Bi3Te2S (P-3m1)
functional: r2SCAN meta-GGA
volume: 33.6 Å³/atom

Ti2FeRu3Rh2B2 (Pbam)
functional: r2SCAN meta-GGA
volume: 12.4 Å³/atom

Hf3Pt3Zn2 (P63/mcm)
functional: r2SCAN meta-GGA
volume: 17.4 Å³/atom

MgNiGa4 (Cmcm)
functional: r2SCAN meta-GGA
volume: 16.0 Å³/atom